Simulation summary

Within HSE06 on r2SCAN geometries, In-doped Zn$_2$SnO$_4$ (P$_{4122}$), 6.25% In_Zn, 1.5×10²¹ cm⁻³ (neutral impurity under periodic boundary conditions, site surrounded by 6 O, site-symmetry group 2, cell held at the undoped r2SCAN lattice, without spin-orbit coupling) (remark: this method missed its lab check; another form is close in energy, and other methods may prefer it) is found to have an optical band gap widening of the undoped host with the same number of electrons in the rigid-band model of 1.384 eV, an optical mass for the same number of electrons added to the frozen bands of the undoped host of 0.454 m_e and a rigid-band unscreened plasma energy of the pristine host at equal electron density of 2.17 eV.
The reaction Ta-O + CH3OH → Ta-OCH3 + H-O of one molecule with one Ta-O bond in glassy Ta$_2$O$_5$ (for one representative 2.03 Å Ta–O bond, attacked Ta coordinated by 6 O, leaving O by 3 Ta, at 130° and 135° to the breaking bond) was studied in transition-state theory on r2SCAN+rVV10 (remark: not checked against measurements; a learned potential made the glass; other bonds change too; may be several orders of magnitude too high; the search is unsure in glasses with a metal; includes the molecule's move from another atom, where it may react more easily; the attacked bond doesn't fully break; no tunnelling or back reaction), where its log₁₀ k (k in s⁻¹, from the reactant complex, 25 °C) equals -13.4.
Vacancy-mediated migration of Pt in W [Pm$\bar{3}$n] (W-site substitutional–vacancy pair, vacancy also on the W site) was studied in RPBE on r2SCAN geometries (remark: the same calculation in r2SCAN missed its lab check on differences between solutes), where its activation energy of diffusion with equilibrium vacancies equals 6.45 eV and its diffusion activation energy at constant vacancy concentration equals 2.98 eV.
Within PBEsol ΔSCF on r2SCAN+rVV10 geometries, a C atom (in CO; bonded to O, and to 3 Pt of the surface; one of 2 alike) of the adsorbed product of the step W(CO)5* → W(CO)4* + CO* (earlier: W(CO)6 dissociates at its bond to CO) on adsorbate-free Pt (111) facet (θ = 0.94 nm⁻²) (remark: its lab check passed, but had no case like this; the program warned about the relaxation's electronic state; the product may have lower forms) is found to have a C 1s core-level binding energy relative to E$_F$ (calibrated against one experimental peak) of 285.86 eV.
the gas-phase ligand exchange Ni(tmeda)Cl2 + Al(CH3)3 → Ni(tmeda)(CH3)Cl + Al(CH3)2Cl (tmeda: tetramethylethylenediamine) was studied in collision-limit rate theory on PBE0-D3(BJ)//ωB97X-D3(BJ) (remark: not checked against measurements; no saddle was found, and the real rate may be far lower; a ground state's spin is unsure), where its log10 of an upper limit on the rate constant (cm³ molecule⁻¹ s⁻¹) at 100 °C in the high-pressure limit equals -12.9, its log10 of an upper limit on the rate constant (cm³ molecule⁻¹ s⁻¹) at 200 °C in the high-pressure limit equals -12.0, its log10 of an upper limit on the rate constant (cm³ molecule⁻¹ s⁻¹) at 300 °C in the high-pressure limit equals -11.4 and its log10 of an upper limit on the rate constant (cm³ molecule⁻¹ s⁻¹) at 400 °C in the high-pressure limit equals -10.9.
Within PBEsol on rescaled r2SCAN geometries, a freestanding 1.12-nm-thick (101)-oriented thin film of Cu-Al compound CuAl$_2$ [I4/mcm] (atomic layers: 18, termination: Al on Cu (both surfaces), as-cut outer layer spacing: 0.34 Å, adsorbate: H (ordered, top surface), coverage: 4.3 atoms/nm²) (remark: this method missed its lab check on elements' work functions) is found to have a mean work function φ (upper and lower surfaces) of 4.49 eV.
Mg incorporated on the Sn sublattice (MgSn) in cassiterite (O$_2$Sn) (q = -1, 1 unpaired spin, defect density 1e20 cm⁻³, without phonon-carrier scattering) was studied in HSE06 (partly with r2SCAN force constants) + T-matrix and Boltzmann transport (remark: the same calculation in r2SCAN missed its lab check on dopants that give free carriers; the defect's scattering is probably a little low; leaves out scattering by the defect's spin or reorientation; the change in the bonds probably reaches beyond the atoms calculated), where its mode-averaged phonon-defect scattering rate at ν = 1.5 THz equals 2.7 ns⁻¹, its mode-averaged phonon-defect scattering rate at ν = 2 THz equals 8.4 ns⁻¹, its mode-averaged phonon-defect scattering rate at ν = 3 THz equals 44 ns⁻¹, its mode-averaged phonon-defect scattering rate at ν = 4 THz equals 71 ns⁻¹, its mode-averaged phonon-defect scattering rate at ν = 6 THz equals 100 ns⁻¹ and its mode-averaged phonon-defect scattering rate at ν = 8 THz equals 110 ns⁻¹.
a free-standing HfO$_2$ slab (parent phase: polar orthorhombic Pca21, orientation: (011), cation layers: 5) (bulk polarization along c, pristine surfaces) was studied in r2SCAN on r2SCAN+rVV10 geometries (remark: not checked against measurements; it may have no barrier to the lower form; only metastable), where its vacuum level offset ΔE$_{vac}$ (positive polar face minus negative polar face) equals -1.55 eV.
An O atom (bonded to 1 Ga and 3 Zn; 3.00 Å from the defect) at an O vacancy holding one H (charge -1; as H on metal; the missing O was bonded to 2 Ga and 1 Zn; nearest metals Ga at 1.4 Å, Ga at 1.6 Å, Zn at 1.7 Å, Zn at 3.2 Å and Zn at 3.3 Å) in Ga-Zn-O in the amorphous phase (Ga:Zn at. ratio 1:5) was studied in r2SCAN meta-GGA (remark: not checked against measurements; a learned potential made the glass; it may ionize in a larger cell; metals trap two of the electrons, and in HSE06 such forms are almost never as stable as charge +1; without the cell's charged background, about 0.2 eV higher per unit of positive charge; with the core hole its sign may differ), where its initial-state O 1s core-level shift (CLS) from the mean O binding energy in the defect-free film equals -0.03 eV and its O 1s binding energy shift without final-state effects, relative to the same atom in the absence of the defect equals -0.28 eV.
Within B3LYP-D4/C-PCM, the third transition state in the aqueous cleavage of the Si-O bond of Si(OH)$_2$F-OSi(OH)$_3$ (a cluster model of SiO$_2$) by water (6 further explicit waters, in pure water, associative path; at this point: H transfer) is found to have a Si–O distance to the leaving group of 1.870 Å and an imaginary frequency magnitude of 631 cm^-1.
N on O's site next to Y on Hf's site in HfZrO4 [Pc] (polar orthorhombic phase, Hf and Zr in alternate (001) planes, charge 0, at a 3-fold site of O, C1 symmetry) was studied in r2SCAN meta-GGA, where its d(N–O) at the defect equals 1.531 Å and its net spin magnetic moment equals 0 Bohr magnetons.
The band of the symmetric Mo-O stretch of O bonded to Mo (one mode per cell) at the reacting site after the step Ge-H* + MoO2Cl2 → Ge-MoO2Cl* + HCl on H-passivated Ge(111) surface with one H bonded to each top-layer Ge (computational cell 1.2 nm² in area) was studied in rev-vdW-DF2 (remark: the product may have lower forms), where its mean length of the bonds involved in the stretch equals 1.700 Å.
Within r2SCAN meta-GGA, In at the Σ3 (112)[1-10] symmetric tilt grain boundary in fcc Rh (substituting on the most compressed Rh site, one solute atom per 0.71 nm²) (remark: this method missed its lab check) is found to have an E$_{seg}$ relative to a substitutional site in bulk Rh (negative if bound) of 0.15 eV.
Within r2SCAN meta-GGA, a Si–vacancy defect pair (SiGa–VGa) in gallium nitride GaN (charge -1, C1 symmetry, local vibrational mode: the highest of 6 found about its light atoms, mainly a stretch of N-Si) (remark: the defect has a further local mode, which wasn't calculated) is found to have a normalized kinetic energy distribution (KED) weight in the mode for a neighboring N atom 1.69 Å away from the defect's Si of 0.72, a mode kinetic energy fraction on the defect Si of 0.24 and an angle between the c axis and the displacement of the defect Si atom of 68 degrees.
Within DFT (PBEsol), the 8-formula-unit BaTiO$_3$ perovskite supercell with 4 Pb substituted for Ba (one quasi-random atomic arrangement, vanishing stress tensor, symmetry P42mc, pseudo-cubic axes a, b, c from shortest to longest) (remark: the same calculation in r2SCAN+rVV10 missed its lab check; the cell is polar, so this may be a frozen ferroelectric's response) is found to have a soft TO mode frequency for E ∥ a of 82 cm^-1, a b-axis soft-mode frequency of 82 cm^-1, a c-axis soft-mode frequency of 82 cm^-1, a soft-mode fraction of the ionic dielectric tensor component ε$_{ion}$,aa of 0.14, a soft-mode fraction of the ionic dielectric constant along b of 0.14 and a soft-mode fraction of the ionic dielectric tensor component ε$_{ion}$,cc of 0.11.
aqueous In-N scission with HF$_2$⁻ as the etching species (In(NH$_2$)$_2$(NH$_3$)-NHIn(NH$_2$)$_2$(NH$_3$) cluster for InN) (plus 3 explicit H2O, etchant conc. 1 M, route beginning with attachment of the incoming group to the metal) was studied in ωB97M-V/C-PCM//B3LYP-D4 (remark: this method missed its lab check; the change with temperature is unreliable; the metal has fewer neighbors than in many solids, so may react far more easily than its film; the metal may hold too few waters; ωB97M-V's barriers on metals are below measured ones; forms with a further bridge, which can be much lower, were left out), where its per-bond log10 TST rate (rate in s⁻¹) for 1 M etchant at T = 80 °C equals 5.2.
Within r2SCAN molecular dynamics, one impact of a neutral 25 eV Ar atom on hydrogen-terminated silicon (111) surface with one H on each topmost atom (incident along the surface normal, on a trajectory passing 1.72 Å from the H atom 1.5 Å above the top and 1.72 Å from the Si atom at the top, substrate at 0 K) (remark: not checked against measurements; a longer run might end differently; one trajectory, not a mean) is found to have a relaxed vertical depth of the Ar left in or on the host, below its highest atom, negative above of 3.9 Å, a distance from the Ar that stays to the nearest Si atom (after relaxing) of 2.55 Å, a number of slab bonds broken and not re-formed between the remaining atoms after relaxation of 1 and a new-bond count of the slab between retained atoms, after relaxing of 2.
A F–vacancy defect pair (FO–VO) in theta-Al$_2$O$_3$ [C2/m] (charge 0, spin 1/2, on the O site with 3 Al at a mean 1.83 Å and the O site with 3 Al at a mean 1.79 Å, about C1 symmetry, nucleus: Al with 5 O at 1.88 to 2.04 Å, 2.84 Å from the atom with the most spin) was studied in r2SCAN on HSE06 geometries, where its quadrupole coupling constant C$_Q$(²⁷Al) equals -5.28 MHz and its Voronoi spin population of the atom equals 0.249 electrons.
A freestanding 1.28-nm-thick (100)-oriented thin film of nickel silicide NiSi [Pnma] (conduction along [001] at 300 K, slab of 20 atomic layers cleaved to leave Si 0.87 Å above the underlying Ni plane on each face, ordered array of 5.4 F adatoms per nm² on the upper face) was studied in PBEsol on rescaled r2SCAN geometries (remark: not checked against measurements), where its ballistic conductance per width G/W at -0.2 eV relative to the Fermi level equals 4.82 G₀/nm, its ballistic conductance per width G/W at -0.1 eV relative to the Fermi level equals 4.97 G₀/nm, its ballistic conductance per width G/W at +0.1 eV relative to the Fermi level equals 5.87 G₀/nm and its ballistic conductance per width G/W at +0.2 eV relative to the Fermi level equals 6.74 G₀/nm.
Within r2SCAN meta-GGA, Ag diffusion along the coincidence-site-lattice interface between Cu(111) and O-terminated α-quartz SiO$_2$(0001) (4:1 surface unit cells, twist angle 0°, in-plane strain in SiO$_2$ of 2.8% and 2.8%) (remark: this method missed its lab check; an idealized interface) is found to have an activation energy for migration of the Ag–vacancy pair on Cu sites along [$\bar{1}$01] of 1.29 eV, an activation energy for migration of the Ag–vacancy pair on Cu sites along [1$\bar{2}$1] of 1.29 eV, an E$_m$(Ag_i) along [$\bar{1}$01], interstitial or interstitialcy of 1.54 eV and an E$_m$(Ag_i) along [1$\bar{2}$1], interstitial or interstitialcy of 1.54 eV.
F on O's site next to N on O's site in HfSiO4 [I41/amd] (charge -1, spin 1/2, about Cs symmetry, nucleus: O with 1 Si at 1.66 Å and 2 Hf at 2.14 Å, 2.7 Å from the atom with the most spin) was studied in r2SCAN on HSE06 geometries (remark: this charge is never the stable one; in a test radical the isotropic part was over 25% off the all-electron value), where its ¹⁷O A$_{iso}$ equals -85.3 MHz and its anisotropic ¹⁷O hyperfine coupling constant b (A∥ = a + 2b) equals -11.1 MHz.
Within transition-state theory with Eckart tunneling on r2SCAN-D4//ωB97X-D3(BJ), the gas-phase proton-transfer reaction MoCl$_5$ + CH$_3$CH$_2$OH → Mo(CH$_3$CH$_2$O)Cl$_4$ + HCl (remark: the same calculation in ωB97M-V missed its lab check on rates) is found to have a log₁₀ of the second-order rate constant (cm³ molecule⁻¹ s⁻¹) in the infinite-pressure limit at 100 °C of -13.2, a log₁₀ of the second-order rate constant (cm³ molecule⁻¹ s⁻¹) in the infinite-pressure limit at 200 °C of -13.6, a log₁₀ of the second-order rate constant (cm³ molecule⁻¹ s⁻¹) in the infinite-pressure limit at 300 °C of -13.8 and a log₁₀ of the second-order rate constant (cm³ molecule⁻¹ s⁻¹) in the infinite-pressure limit at 400 °C of -14.0.
Within DFT (PBEsol), the Ni-Al compound NiAl [Pm$\bar{3}$m] (relaxed [100] tensile loading at a fixed hydrostatic pressure of −2 GPa, stress and strain measured from equilibrium at that pressure) (remark: past the first instability in r2SCAN) is found to have a tensile stress (true) at 55% extension of 40.0 GPa, a tensile stress (true) at 57.5% extension of 40.2 GPa, a tensile stress (true) at 60% extension of 40.2 GPa, a tensile stress (true) at 62.5% extension of 39.9 GPa and a tensile stress (true) at 65% extension of 39.3 GPa.
Interstitial Ru in YAl3N4 [Cm] (an ordered alloy, with the pure elements as reservoirs) was studied in r2SCAN with HSE06 band edges (remark: a lower state may be missing; the guest may have taken a host atom's site; not checked against measurements), where its favored charge state for the Fermi level at the gap center equals 1 e.
Within r2SCAN meta-GGA, an O atom (bonded to 3 In and 1 Zn; 2.69 Å from the defect) at interstitial H (charge -1; as H on metal; nearest metals Zn at 1.7 Å, Zn at 1.7 Å, Zn at 2.5 Å, Zn at 2.7 Å and In at 3.0 Å) in amorphous In-Ga-Zn oxide (In:Ga:Zn = 2:1:3) (remark: not checked against measurements; a learned potential made the glass; usually not the lowest form at this charge; includes a lasting rearrangement of the glass; without the cell's charged background, about 0.2 eV higher per unit of positive charge; with the core hole its sign may differ) is found to have an initial-state O 1s core-level shift (CLS) from the mean O binding energy in the defect-free film of -0.25 eV and an O 1s binding energy shift without final-state effects, relative to the same atom in the absence of the defect of 0.10 eV.
Within r2SCAN meta-GGA, the 16 O atoms (those within 4 Å of the defect) at an O vacancy holding two H (charge 0; as two H on metals; the missing O was bonded to 1 Ga and 2 Zn; nearest metals Ga at 1.9 Å, Zn at 1.9 Å, Zn at 2.1 Å, Zn at 3.1 Å and Ga at 3.3 Å) in amorphous In-Ga-Zn oxide (In:Ga:Zn = 1:1:2) (remark: not checked against measurements; a learned potential made the glass) is found to have an average initial-state O 1s core-level binding energy shift relative to the same atoms in the defect-free structure of 0.01 eV.
Within r2SCAN+rVV10, a shorted capacitor of wurtzite Ga0.67Sc0.33N (0001) between Zr-ended ZrB2(0001) electrodes (8 cation planes thick, ordered alloy with zigzag chains of the rarer cation, AlB2-type ZrB2 strained to fit the film, single domain, at the interface that the polarization points toward) (remark: not checked against measurements; an interface reacted; the film reconstructed here) is found to have a 2D density of N(film)···Zr(electrode) close contacts of 31.7 per nm², a shortest contact distance between film N and electrode Zr atoms of 2.25 Å, an interatomic distance averaged over N(film)···Zr(electrode) contacts of 2.32 Å, a 2D density of Ga(film)···Zr(electrode) close contacts of 14.1 per nm², a shortest contact distance between film Ga and electrode Zr atoms of 2.87 Å and an interatomic distance averaged over Ga(film)···Zr(electrode) contacts of 3.33 Å.
A Mg–Mg defect pair (MgSi–MgSi) in 4H-CSi (one Si(h) and one Si(k) site, total magnetic moment 2 μB in charge state 0 and 3 μB in charge state -1, metastable configuration for charge -1) was studied in HISS (remark: the spin is unsure; may be a broken-symmetry spin state; such values missed their lab check), where its reorganisation energy λ for q = 0, starting at the q = -1 equilibrium geometry equals 0.43 eV, its Huang-Rhys parameter for charge state 0, from the relaxed geometry of charge state -1 equals 6.0, its ħΩ (charge 0, 0/-1 configuration coordinate) equals 64 meV, its reorganisation energy λ for q = -1, starting at the q = 0 equilibrium geometry equals 0.45 eV, its Huang-Rhys parameter for charge state -1, from the relaxed geometry of charge state 0 equals 6.0 and its ħΩ (charge -1, 0/-1 configuration coordinate) equals 68 meV.
Within r2SCAN meta-GGA, Ga migration by the vacancy mechanism in Ni2Al3 [P-3m1] (on Ni's site, paired with a vacancy of Ni) is found to have a local magnetic moment on Ga in the transition state of 0 Bohr magnetons, a saddle-point relaxation volume of 8.6 Å3, a minimum Ga-Al distance at the transition state of 2.54 Å and a minimum Ga-Ni distance at the transition state of 2.61 Å.
Within PBEsol ΔSCF on r2SCAN+rVV10 geometries, a surface Ta atom (bonded to 10 Ta, and to 2 O of the adsorbate; 0.1 Å above the adsorbate-free surface's top heavy atom) beside intact adsorbed HCOOH on adsorbate-free Ta (110) facet (θ = 0.81 nm⁻²) is found to have a Ta 4f7/2 core-level binding energy relative to E$_F$ (calibrated against one experimental peak) of 22.34 eV and a Ta 4f7/2 chemical shift referenced to the substrate's own Ta 4f7/2 line of 0.78 eV.
Within HSE06 on r2SCAN geometries, an O atom (bonded to 3 Ga at 1.83 to 2.01 Å) (the highest in coupling of 5 such) in non-crystalline Ga$_2$O$_3$ (defect-free, melt-quenched sample 6) (remark: such values missed their lab check; a learned potential made the glass) is found to have a ¹⁷O QCC (C_Q) of 6.48 MHz.
Within HSE06 hybrid DFT, an O vacancy near the interface of ZrO2/SiO2 on Si(001) (3.7 Å into the amorphous ZrO2 from interface 3, the second interface of SiO2 with ZrO2, at a site bonded to 3 Zr) (remark: one site in one model; this method missed its lab check) is found to have a Fermi contact coupling of 91Zr at the atom carrying the most spin, charge state +1 of -281.7 MHz.